Relaxed structures from a DFT study of Al on Hf's site next to interstitial H in HfO2 (Pca21)

They can include metastable forms, forms that only their symmetry keeps from distorting, and reference structures, such as a clean host or a free molecule. Many lattices were held, and may come from another functional. Learned potentials proposed many of the starting structures, and made any amorphous part.

A supercell with the defect (1 Al, 1 H, 47 Hf and 96 O atoms, charge -1, net moment 1 μB), relaxed in HSE06:
145
Lattice="-5.2461 -10.0602 5.0588 -5.2461 5.0301 -10.1176 5.2461 -5.0301 -10.1176" pbc="T T T"
Hf -0.152 -1.187 -17.701
O -1.424 -4.831 -16.455
O -1.419 0.185 -16.447
O -0.709 -2.161 -15.888
Hf -2.465 -6.186 -15.179
Hf 0.172 -3.846 -15.171
Hf -2.454 -1.164 -15.179
O -3.845 -5.212 -13.901
O -1.232 -4.833 -13.938
O -3.849 -0.189 -13.927
O -1.214 0.19 -13.913
O -4.537 -7.88 -13.355
O -1.916 -7.203 -13.392
O -4.543 -2.852 -13.379
O 0.706 -2.864 -13.352
O -1.923 -2.163 -13.367
Hf -0.189 -6.195 -12.656
Hf 2.476 -3.881 -12.674
Hf -2.799 1.177 -12.658
Hf -2.798 -8.869 -12.623
Hf -5.412 -6.188 -12.628
Hf -2.799 -3.857 -12.649
Hf -0.172 -1.176 -12.642
O -4.037 -10.236 -11.379
O -1.417 -9.866 -11.377
O 1.251 -5.244 -11.413
O -1.401 -4.833 -11.435
O 3.85 -4.841 -11.374
O -4.017 -0.207 -11.394
O -1.418 0.178 -11.381
O -4.027 -5.217 -11.344
O -0.711 -7.211 -10.873
O -3.339 -2.857 -10.862
O 1.962 -2.851 -10.87
O -3.327 -7.873 -10.824
O -5.964 -7.208 -10.845
O -5.932 -2.168 -10.808
O -0.714 -2.186 -10.831
O -3.322 2.151 -10.839
Hf 0.262 -3.87 -10.178
Hf -2.471 -1.184 -10.167
Hf -2.441 -11.233 -10.107
Hf -5.066 -8.876 -10.118
Hf 0.167 -8.872 -10.117
Hf -2.435 -6.155 -10.073
Hf 2.826 -6.213 -10.109
Hf -5.061 1.161 -10.114
Hf -5.025 -3.851 -10.04
O -1.018 -4.968 -9.012
O 1.505 -5.19 -8.866
O -3.836 -0.259 -8.862
O -6.458 0.183 -8.865
O -3.843 -10.245 -8.848
O -1.213 -9.863 -8.845
O -3.737 -5.131 -8.772
O -6.439 -4.864 -8.842
O 4.08 -4.854 -8.847
O -1.241 0.042 -8.845
H -1.459 -3.394 -8.609
O -1.915 -12.227 -8.303
O -4.54 -7.867 -8.327
O 0.711 -7.868 -8.319
O -7.164 -7.203 -8.305
O -1.914 -7.216 -8.307
O 3.354 -7.212 -8.304
O 0.692 -2.854 -8.337
O -1.973 -2.613 -8.304
O -7.17 -2.177 -8.306
O -4.519 2.145 -8.317
O -4.566 -2.896 -8.192
Hf -0.177 -11.23 -7.579
Hf -2.807 -8.876 -7.584
Hf 2.441 -8.88 -7.593
Hf -5.413 -6.203 -7.564
Hf -0.19 -6.177 -7.599
Hf -8.046 -3.863 -7.566
Hf 2.453 -3.835 -7.585
Hf -5.431 -1.184 -7.574
Hf -2.781 1.101 -7.567
Hf -0.245 -1.218 -7.467
Al -3.13 -3.838 -7.314
O -1.543 -4.797 -6.453
O -4.048 -10.242 -6.322
O 1.201 -10.228 -6.32
O -1.421 -9.853 -6.316
O -9.283 -5.226 -6.315
O -4.091 -5.164 -6.304
O 1.183 -5.2 -6.339
O -6.679 -4.85 -6.302
O -4.051 -0.156 -6.332
O -1.325 0.362 -6.247
O -0.69 -12.215 -5.766
O -3.361 -7.865 -5.794
O 1.906 -7.873 -5.784
O -5.952 -7.215 -5.774
O -0.726 -7.163 -5.769
O -8.572 -2.858 -5.773
O 1.908 -2.858 -5.779
O -5.973 -2.147 -5.759
O -3.332 2.188 -5.779
O -3.374 -2.862 -5.74
O -0.682 -2.142 -5.685
Hf 0.18 -13.913 -5.05
Hf 0.156 -8.858 -5.057
Hf -2.474 -6.156 -5.105
Hf 0.15 -3.868 -5.065
Hf -2.439 -1.156 -5.112
Hf -2.449 -11.22 -5.045
Hf -5.073 -8.908 -5.019
Hf -7.694 -6.226 -5.034
Hf -5.114 -3.831 -5.009
O -3.806 -10.208 -3.813
O -1.199 -9.867 -3.789
O -9.065 -5.22 -3.781
O -3.848 -5.224 -3.79
O -6.47 -4.867 -3.77
O -1.227 -4.849 -3.838
O -3.853 -0.183 -3.82
O -1.209 0.19 -3.771
O -1.91 -12.22 -3.252
O -7.139 -7.261 -3.254
O -1.923 -7.197 -3.252
O -4.554 -7.905 -3.228
O -4.557 -2.869 -3.215
O 0.703 -2.876 -3.245
O -1.922 -2.171 -3.229
Hf -2.789 -8.892 -2.524
Hf -5.419 -6.213 -2.504
Hf -0.195 -6.217 -2.535
Hf -2.804 -3.848 -2.529
Hf -0.18 -1.184 -2.53
O -4.008 -10.258 -1.263
O -1.396 -9.865 -1.254
O -4.028 -5.207 -1.262
O -1.398 -4.847 -1.288
O -3.32 -7.881 -0.718
O -5.917 -7.139 -0.666
O -3.311 -2.871 -0.702
O -0.685 -2.185 -0.714
Hf -2.447 -11.228 -0.001
Hf -5.052 -8.872 0.015
Hf -2.443 -6.199 0.003
O -3.83 -10.247 1.271
O -3.836 -5.218 1.268
O -4.537 -7.886 1.845
